* cubic KPF$_6$ (#225): DFT (PBEsol) formation energy from the elements -2.83 eV/atom; vs experiment: KPF6 (phase not stated): formation enthalpy = -2350.6 kJ/mol
* monoclinic Al$_2$Sr$_2$O$_5$ (#12): SCAN (remark: doubtful: it includes the strain energy of another functional's geometry) formation energy from the elements -3.24 eV/atom
* cubic AuSc$_2$Mg (#225): r2SCAN+SOC formation energy from the elements -0.48 eV/atom
* SnPtSe4 (Imma): MS0 (remark: doubtful: it includes the strain energy of another functional's geometry) formation energy from the elements -0.39 eV/atom